Within DFT-LDA, GaNiSn (F-43m) is found to have a density of states within about 0.2 eV of the Fermi level of 0.326 states/eV per atom, a mean Fermi velocity of 9.927 10⁵ m/s, a shear modulus (Hill average) of 46.67 GPa, a Young's modulus (Hill average) of 123.5 GPa, an elastic constant C11 of 178.9 GPa and an elastic constant C12 of 85.73 GPa. Within hybrid DFT (HSE06), NbVW (P3m1) is found to have a density of states within about 0.2 eV of the Fermi level of 0.895 states/eV per atom and a mean Fermi velocity of 4.414 10⁵ m/s.